## Ge₁₁C [C2, monoclinic], Ga substitutional on Ge (GaGe) (site 6 of 6), 1 of 22 replaced
DFT (LDA) results
remark: doubtful: it includes the strain energy of another functional's geometry
energy of substitution: 0.0 eV

## CdGa2SiO6 [P-3m1], neutral Cd vacancy, 40-atom cell
DFT (LDA) results
remark: doubtful: the moment doesn't fit the electron count, so bands are partly filled on this k-mesh
theoretical maximum gap around the Fermi energy: 0.635 eV
theoretical HOMO-LUMO gap: 0.000 eV

## VNb₃B₄ [Pc, monoclinic]
HSE12s results
electronic density of states near the Fermi level (within about 0.4 eV): 0.247 states/eV per atom

## VNbO₅ [Pmn2₁, orthorhombic]
PET-OMAD-S+D3(BJ) (machine-learned potential) results
Hill-averaged shear modulus G_H: 29.50 GPa
isotropic Young's modulus in the Voigt–Reuss–Hill (VRH) scheme: 82.39 GPa
Γ-point frequency of the computational cell's topmost phonon branch: 988.5 cm^-1
Voigt-Reuss-Hill Poisson ratio ν_VRH: 0.397
longitudinal sound velocity v_l (polycrystalline): 6.444 km s⁻¹
v_t (polycrystal): 2.667 km s⁻¹

## SnZrHf₂S₈ [C2/m, monoclinic], atomically thin sheet, 1-layer-thick film
BEEF-vdW results
directional harmonic mean hole mass ⟨1/m_h*⟩⁻¹: 0.380 mₑ

## Ta3Mo4 [R-3m], (0001) surface, 19.5 Å film
hybrid DFT (HSE06) results
WF: 3.9 eV

## MoW₂S₄Te₂ [Cm, monoclinic], atomically thin sheet, 1-layer-thick film
rev-vdW-DF2 results
remark: doubtful
electron effective mass: 0.84 mₑ

## InVSbF₆ [P3, trigonal]
PBEsol+DMFT results
long-time d-shell moment in the paramagnet (maximum over sites): 2.971 Bohr magnetons
largest equal-time local magnetic moment of any d shell: 3.005 Bohr magnetons

## CuNiZr₄ [I422, tetragonal], (100) surface, d_slab = 9.8 Å
DFT (LDA) results
theoretical E_gap: 0.0 eV

## WMoSe3Te [Pmm2], As substituting for Se (site 2 of 3), 1 in 12
HSE06+D3(BJ) results
theoretical maximum gap around the Fermi energy: 0.799 eV
theoretical HOMO-LUMO gap: 0.000 eV

## TlFrCl₃ [R-3, rhombohedral]
hybrid DFT (HSE06) results
remark: doubtful
theoretical maximum gap around the Fermi energy: 2.191 eV

## Sc₅Si₃ [P6₃/mcm, hexagonal], In substitutional on Si (InSi), 1 of 12 replaced
hybrid DFT (HSE06) results
remark: doubtful: it includes the strain energy of another functional's geometry
energy of substitution: 1.3 eV

## Pt₂Co₃Fe₃ [Fmmm, orthorhombic]
N12 results
formation energy per atom: -0.1 eV per atom

## Cu2Sb-type MnAlGe [P4/nmm], Co substituting for Al, 12.5% Co
PBEsol+DMFT results
long-time d-shell moment in the paramagnet (maximum over sites): 2.206 Bohr magnetons
largest equal-time local magnetic moment of any d shell: 2.744 Bohr magnetons

## SrBa₂S₃ [P-3m1, trigonal], Y substitutional on Ba (YBa), 1 of 18 replaced
DFT-PBEsol results
theoretical maximum gap around the Fermi energy: 2.022 eV
theoretical HOMO-LUMO gap: 0.000 eV

## Cd₃Se₂S [F222, orthorhombic]
DFT (LDA) results
theoretical E_gap: 0.4 eV

## Ba2PbNb2O8 [R-3m]
DFT-PBEsol results
cell volume per atom: 17 A^3/atom

## SrI2 [R-3m]
evGW0@r²SCAN results
theoretical E_gap: 6.2 eV

## Ta2Ru [P4/mmm], (110) surface, 6.7 Å film
BEEF-vdW results
γ_surf: 2.6 J/m²

## WMoV₂O₁₀ [P-4, tetragonal]
DFT-PBEsol results
remark: doubtful
mean separation ⟨d⟩ between tungsten and its 4 closest neighbors: 1.787 Å

## Hf2TiSiC4 [P3m1], (11-20) surface, 6.8 Å film
DFT (r2SCAN) results
EA: 2.7 eV

## GaB2P2Sb [P3m1], (11-20) surface, 3.6 Å film
HSEsol results
theoretical smallest direct gap: 2.026 eV

## IrMo, (110) slab, around 10 Å thick, {100} surface in the parent cubic setting
hybrid DFT (HSE06) results
theoretical E_gap: 0.0 eV

## Sb₄Se₃Te₃ [Immm, orthorhombic], (010) surface, d_slab = 9.1 Å
hybrid DFT (HSE06) results
WF: 4.3 eV

## Sn₂CdPbTe₄ [C2/m, monoclinic], (010) surface, d_slab = 8.8 Å
DFT (r2SCAN) results
EA: 4.1 eV

## ZnMg₂K₃As₃O₁₂ [C2, monoclinic]
MACE-MPA-0 (machine-learned potential) results
formation energy per atom: -2.0 eV per atom

## NiPdF₆ [R-3, rhombohedral], (11-20) surface, d_slab = 7.4 Å
DFT-PBEsol results
ionization potential: 8.0 eV

## AlFe₂ [I4₁/amd, tetragonal], (001) surface, d_slab = 22.3 Å
DFT (LDA) results
WF: 4.4 eV

## PtN₂, (001) slab, approximately 12 Å thick, with P on the outermost N sites
DFT-PBEsol results
WF: 5.1 eV

## Zn₅Cd₂MgO₈ [Pm, monoclinic]
mBJ results
electron effective mass: 0.34 mₑ

## Sn₃TaTe₄S₂Se₂ [Pm, monoclinic]
DFT (LDA) results
remark: doubtful: it includes the strain energy of another functional's geometry
formation energy per atom: -0.3 eV per atom

## Ru₇Zr₄Si₆ [Im-3m, cubic], neutral Ru vacancy (VRu) (12-fold site), 34-atom supercell, referenced to the pure elements
hybrid DFT (HSE06) results
remark: doubtful: it includes the strain energy of another functional's geometry
formation energy E_f: 2.6 eV